- Bi3InTe6 in R-3m: HSE06 computed band gap 0.0 eV
- LiNbO3-type nickel titanium oxide, ion: Cu, by: interstitial, directions: 1: a search for hops corrected in HSE06 (with a learned potential, which alone relaxed some or all structures) HSE06 migration barrier of interstitial Cu along the lowest-energy path 1.538 eV
- Hf4TaN4 in I4/m: LDA volume 12 Å^3/atom
- HgZn3O4 in Pmn2_1, (210) slab: r2SCAN specific surface energy 0.9 J/m²
- Ta2PdS5 in Cmcm: r2SCAN+rVV10 ρ 6.32 g/cc, energy above the lowest-energy combination of other phases 60 meV/atom, cohesive energy (E_coh) 5.54 eV atom⁻¹, DOS at the Fermi level 0.05 per eV per atom
- Zr2CO in R-3m, (0001) slab: r2SCAN WF 4.2 eV
- Ni4FeS4 in I-42m: r2SCAN volume 15 Å^3/atom
- RbSbF5 in P1: r2SCAN+rVV10 formation energy -2.8 eV atom⁻¹
- Cr15Ta16O84(SeO4) in R3m: HSE06 computed band-gap energy (incl. SOC) 3.11 eV
- enargite-type copper selenophosphate, (110) slab: r2SCAN specific surface energy 0.2 J/m²
- Cd2Si2As3P in C2: HSE06 volume 23 Å^3/atom
- OsGe2 in C2/m, (110) surface: r2SCAN specific surface energy 1.4 J/m²
- Ti4Zn2N in Fd-3m: r2SCAN+rVV10 bulk elastic modulus 159 GPa
- half-Heusler MgNiSb: r2SCANh magnetic moment per atom 0.0 Bohr magnetons per atom
- CaGa2Te4 in Cccm, (011) surface: r2SCAN ionization potential (IP) 5.8 eV
- ScHf3N4 in Pm-3m, bromine in an interstitial position: r2SCAN net cell magnetic moment change ΔM for one added Br atom 0.00 μB
- zinc blende indium monophosphide: HSE06 computed min. direct gap 1.42 eV [expt.: band gap 1.35 eV (cubic (-43m))]
- Hf4O in P2/m, (001) slab: r2SCAN+rVV10 specific surface energy 1.9 J/m²
- LiCaIr4Ge4 in P4/mmm: r2SCAN magnetic moment per atom 0.0 Bohr magnetons per atom
- Pd3Cu13 in Amm2, (111) slab: r2SCAN H adsorption energy (r2SCAN) -0.44 eV, r²SCAN adsorption energy of OOH 3.16 eV, ΔE(H*) − ΔE(OOH*) computed with r2SCAN -3.60 eV
- Ba4H6O in P4_2/nmc: HSE06 computed band gap 3.7 eV
- Ta2Mo3 in I4/mmm, (110) surface: r2SCAN specific surface energy 3.0 J/m²
- CaTi2O4 in Cmcm, (110) slab: r2SCAN WF 2.2 eV
- LuBi15O24 in P1: r2SCANh computed band gap 3.5 eV